Within r2SCAN, beta-Sn2P2O7 (P-1) is found to have a stiffness matrix element C11 of 45.7 GPa, a stiffness matrix element C12 of 9.9 GPa, a stiffness matrix element C13 of 11.0 GPa, a stiffness matrix element C22 of 41.9 GPa, a stiffness matrix element C23 of 3.1 GPa and a stiffness matrix element C33 of 43.5 GPa.
Within r2SCAN, RbLiSiF6 (P312) is found to have an effective mass of electrons of 0.66 m0.
Within r2SCAN+rVV10, LiBrCl4 (P-1) is found to have an in-plane electron effective mass of 0.40 m0, an electron effective mass for density of states calculations of 4.8 m0, a conduction band effective density of states N_c at room temperature of 2.6e+20 cm⁻³, an energy difference between the first and second conduction bands of 0.00 eV, an effective mass of holes of 6.9 m0 and a hole effective mass parallel to the layers of 5.4 m0.
Within r2SCAN shifted to the HSE06 gap, LiP7 (I4_1/acd) is found to have a calculated E_onset − E_g of 0.10 eV, an energy at which direct absorption first reaches 10 per micrometre of 2.61 eV, a 589 nm absorption coefficient due to k-conserving transitions of 0.00 per μm and a theoretical maximum power conversion efficiency of a 0.5 μm thick solar cell from direct absorption of 12.5 %.
La8NiRuRh2 (P2/m) was studied in r2SCAN, where its number of electrons in occupied 5d states per La atom equals 2.1, its band center ε_5d − E_F of occupied La states equals -1.79 eV, its number of electrons in occupied 4f states per La atom equals 0.2, its band center ε_4f − E_F of occupied La states equals -2.00 eV, its number of electrons in occupied 3d states per Ni atom equals 8.8 and its band center ε_3d − E_F of occupied Ni states equals -2.34 eV.
Y2Pd6Ge (P-3m1) was studied in r2SCAN, where its V_zz at the Ge nucleus equals -8.47 ×10²¹ V/m², its quadrupole asymmetry parameter for germanium equals 0.00, its size of the Ge NMR quadrupolar coupling C_Q equals 40.2 MHz and its highest Ge NQR frequency equals 6.69 MHz.
CaUO2(SeO3)2 (P-1) was studied in r2SCAN, where its stiffness matrix element C44 equals 18.9 GPa, its stiffness matrix element C55 equals 36.9 GPa, its stiffness matrix element C66 equals 23.4 GPa, its stiffness matrix element C14 equals 1.3 GPa, its stiffness matrix element C15 equals 11.3 GPa and its stiffness matrix element C16 equals -2.3 GPa.
Sr2Au3Al5 (Ibam) was studied in r2SCAN, where its average Bader volume per Sr atom equals 18.7 Å^3, its average Bader volume per Au atom equals 35.0 Å^3 and its average Bader volume per Al atom equals 14.0 Å^3.